1. titanium trisulfide (TiS₃) (P2₁/m, monoclinic): PBE+D3(BJ) bulk modulus 47 GPa